First-principles data

| formula | space group | functional | result |
|---|---|---|---|
| Y6Zn3AlGa2 | Immm | PBEsol | DOS within ~0.4 eV of E$_{F}$ 0.642 states/eV per atom; G$_{H}$ 42.54 GPa; modulus of elasticity (Hill average) 106.2 GPa; highest Gamma-point phonon wavenumber of the calculated cell 257.5 cm⁻¹; mixing energy relative to Y$_{2}$ZnAl and Y$_{2}$ZnGa in the Fm$\bar{3}$m structure -0.979 meV atom⁻¹; Poisson's ratio (Voigt–Reuss–Hill average) 0.248 |
| AgGeSiP$_{3}$ | P1 | SG4 | DOS within ~0.4 eV of E$_{F}$ 0.148 states/eV per atom |